DFT results

reactant complex of the gas-phase abstraction Ni(tmeda)Cl2 + O → Ni(CH3N(CH3)CH2CHN(CH3)CH3)Cl2 + OH, triplet; tmeda: tetramethylethylenediamine
functional: PW6B95-D3(BJ)//ωB97X-D3(BJ)
remark: not checked against measurements
enthalpy at 298 K with respect to the infinitely separated reactants: -80.7 kJ mol⁻¹

intermediate of the gas-phase ligand exchange Sc(MeCp)3 + Al(CH3)3 → Sc(MeCp)2(CH3) + Al(MeCp)(CH3)2, singlet, with both the old and the new bonds
functional: PBE0-D3(BJ)//ωB97X-D3(BJ)
remark: not checked against measurements
enthalpy at 298 K with respect to the infinitely separated reactants: -51.7 kJ mol⁻¹

reactant-side complex (gas-phase ligand exchange, SiCl2(CH3)2 + Al(CH3)3 → SiCl(CH3)3 + Al(CH3)2Cl), singlet
functional: PBE0-D3(BJ)//ωB97X-D3(BJ)
remark: not checked against measurements
enthalpy at 298 K with respect to the infinitely separated reactants: -31.6 kJ mol⁻¹

product adduct in the gas-phase ligand-exchange reaction of RhF6 with In(CH3)3 to give Rh(CH3)F5 and In(CH3)2F, quartet
functional: PBE0-D3(BJ)//ωB97X-D3(BJ)
remark: not checked against measurements
enthalpy at 298 K with respect to the infinitely separated reactants: -457.9 kJ mol⁻¹

gas-phase adduct of W(CH3O)2Br3 with CH3OH preceding protonolysis to W(CH3O)3Br2 and HBr, doublet
functional: PBE0-D3(BJ)//ωB97X-D3(BJ)
remark: not checked against measurements; strong spin-orbit coupling is left out
enthalpy at 298 K with respect to the infinitely separated reactants: -91.0 kJ mol⁻¹

reactant complex of the gas-phase abstraction Rh(EtCp)(chd) + OH → Rh(cyclo[C(CH2CH2)CHCHCHCH])(chd) + H2O, doublet; chd: 1,3-cyclohexadiene
functional: PBE0-D3(BJ)//ωB97X-D3(BJ)
remark: not checked against measurements
enthalpy at 298 K with respect to the infinitely separated reactants: -68.3 kJ mol⁻¹

reactant complex of the gas-phase ligand exchange Ti(N(CH3)2)4 + SiH2Cl2 → TiH(N(CH3)2)3 + SiHCl2N(CH3)2, singlet
functional: PW6B95-D3(BJ)//ωB97X-D3(BJ)
remark: not checked against measurements
enthalpy at 298 K with respect to the infinitely separated reactants: -68.1 kJ mol⁻¹

reactant adduct of the vapor-phase abstraction step MoO2Cl2 + GeH3 → MoO2Cl + GeH3Cl, doublet
functional: PW6B95-D3(BJ)//ωB97X-D3(BJ)
remark: not checked against measurements
enthalpy at 298 K with respect to the infinitely separated reactants: -27.1 kJ mol⁻¹